DFT results

Q: What does HSE give for Re_{Ga} in alpha-GaN (charge +1, spin 1/2, about Cs symmetry, nucleus: Ga with 4 N at 1.92 to 2.00 Å, 3.1 Å from the atom with the most spin, mean of 4 alike) (remark: the isotropic part lacks core polarization)?
A: The principal value of A(⁶⁹Ga) closest to zero is 76.3 MHz, the gallium-69 hyperfine parameter along the principal axis of second-strongest coupling is 76.8 MHz and the largest-magnitude principal value of the ⁶⁹Ga hyperfine tensor is 92.5 MHz.